Simulation summary

Within PBEsol, cubic KBa3Ir2Ta2O12 [Pn-3m, No. 224] is found to have a G-modulus of 99 GPa and a Young's modulus E of 254 GPa.
Within r²SCAN+rVV10, triclinic CsLi17VSb5S24 [P1, No. 1] is found to have a G-modulus of 11 GPa and a Young's modulus E of 28 GPa.
Within r2SCAN, monoclinic TaMoSe2S2 [P2/c, No. 13] is found to have a G-modulus of 21 GPa and a Young's modulus E of 54 GPa.
rhombohedral Hf3SnC2Sb [R3m, No. 160] was studied in r2SCAN, where its G-modulus equals 29 GPa and its Young's modulus E equals 74 GPa.
cubic TlTaF6 [Ia-3, No. 206] was studied in r2SCAN, where its G-modulus equals 5 GPa and its Young's modulus E equals 14 GPa.
Within r2SCAN, hexagonal Ba2AlNbO6 [P6_3mc, No. 186] is found to have a G-modulus of 80 GPa and a Young's modulus E of 198 GPa.
tetragonal PdZnAl4As4 [I-4, No. 82] was studied in r2SCAN, where its G-modulus equals 25 GPa and its Young's modulus E equals 68 GPa.
Within r2SCAN, ScZr11N16 [P-4] is found to have a G-modulus of 106 GPa and a Young's modulus E of 274 GPa.
tetragonal CuAl3PN5 [I-42m, No. 121] was studied in r²SCAN+rVV10, where its G-modulus equals 123 GPa and its Young's modulus E equals 312 GPa.
orthorhombic SrPd5Sn3 [Cmcm, No. 63] was studied in r²SCAN+rVV10, where its G-modulus equals 15 GPa and its Young's modulus E equals 42 GPa.
double perovskite Ba2ScSbO6 was studied in r2SCAN, where its G-modulus equals 101 GPa and its Young's modulus E equals 248 GPa.
orthorhombic Mn3Pd2 [Pmmm, No. 47] was studied in r²SCAN+rVV10, where its G-modulus equals 58 GPa and its Young's modulus E equals 152 GPa.
Within r2SCAN, tetragonal GdAsO4 [I4_1/amd, No. 141] is found to have a G-modulus of 54 GPa and a Young's modulus E of 142 GPa.
Within r²SCAN+rVV10, orthorhombic LiP3 [Pmn2_1, No. 31] is found to have a G-modulus of 13 GPa and a Young's modulus E of 35 GPa.
monoclinic Pr2Br5 [P2_1/m, No. 11] was studied in r²SCAN+rVV10, where its G-modulus equals 17 GPa and its Young's modulus E equals 42 GPa.
rhombohedral Sb7Te [R-3m, No. 166] was studied in r²SCAN+rVV10, where its G-modulus equals 17 GPa and its Young's modulus E equals 45 GPa.
tetragonal AgCd2InSe4 [I-42m, No. 121] was studied in r2SCAN, where its G-modulus equals 14 GPa and its Young's modulus E equals 39 GPa.
Within r2SCAN, Hf2Re [Cmcm] is found to have a G-modulus of 78 GPa and a Young's modulus E of 200 GPa.
Within r2SCAN, orthorhombic Ti3W2N6 [Cmmm, No. 65] is found to have a G-modulus of 172 GPa and a Young's modulus E of 434 GPa.
Within r²SCAN+rVV10, monoclinic Ag3BiF6 [P2_1/c, No. 14] is found to have a G-modulus of 8 GPa and a Young's modulus E of 23 GPa.
Within r²SCAN+U+rVV10, monoclinic Co(PO2Cl2)Cl·H2O [P2_1/c, No. 14] is found to have a G-modulus of 13 GPa and a Young's modulus E of 31 GPa.
CdBe4Te5 [Imm2] was studied in r²SCAN+rVV10, where its G-modulus equals 33 GPa and its Young's modulus E equals 84 GPa.
orthorhombic BaGdB3C3F [Cmce, No. 64] was studied in r2SCAN, where its G-modulus equals 82 GPa and its Young's modulus E equals 205 GPa.
Within r2SCAN, rhombohedral Zr4AlPb2N2 [R3m, No. 160] is found to have a G-modulus of 31 GPa and a Young's modulus E of 79 GPa.
monoclinic Cu2WO4 [C2/c, No. 15] was studied in r²SCAN+U+rVV10, where its G-modulus equals 36 GPa and its Young's modulus E equals 94 GPa.
tetragonal LaBeB5 [P4mm, No. 99] was studied in r2SCAN, where its G-modulus equals 97 GPa and its Young's modulus E equals 238 GPa.
Within r2SCAN, orthorhombic BaNb2O4 [Pbcm, No. 57] is found to have a G-modulus of 66 GPa and a Young's modulus E of 172 GPa.
tetragonal Al2CS [P-4m2, No. 115] was studied in r2SCAN, where its G-modulus equals 74.6 GPa and its Young's modulus E equals 186 GPa.
monoclinic YMg3BeB15 [Pm, No. 6] was studied in r2SCAN, where its G-modulus equals 105 GPa and its Young's modulus E equals 257 GPa.
Within r²SCAN+U, triclinic Ba4Mn4MoO3(PO4)(P2O7)3 [P1, No. 1] is found to have a G-modulus of 26 GPa and a Young's modulus E of 69 GPa.
monoclinic Sr3Zr2NbN6 [C2/m, No. 12] was studied in r²SCAN+rVV10, where its G-modulus equals 125 GPa and its Young's modulus E equals 303 GPa.
Sc6Ge2VS6 [Fm-3m] was studied in r2SCAN, where its G-modulus equals 59 GPa and its Young's modulus E equals 143 GPa.